Calculated properties

Compound; Space group; Case; Functional; Remark; Result
WMo2VS8; Pmm2; +4.5% biaxial strain in the (001) plane; PBE+D3(BJ); -; "lattice constant a 3.291 Å; lattice constant b 12.40 Å; lattice constant c 5.393 Å; density 5.154 g/cm³; mean distance to the nearest neighbour 2.375 Å; shortest distance from V to its first shell of neighbours 2.345 Å"
Heusler LiAg2Sn; -; -; r2SCAN; doubtful: it includes the strain energy of another functional's geometry; formation energy -0.19 eV per atom